C on Si's site with added H near the interface of nitrided SiO2 on the polar faces of 4H-SiC (0.7 Å into the 4H-SiC from interface 1, the Si face, (0001), of 4H-SiC against nitrided SiO2) was studied in HISS (remark: one site in one model; shallow levels aren't counted; the passivant doesn't stay bonded at the defect), where its equilibrium charge state for EF = E_VBM of 4H-SiC equals 1 e and its stable defect charge in the n-type limit (EF = E_CBM) of 4H-SiC equals -1 e.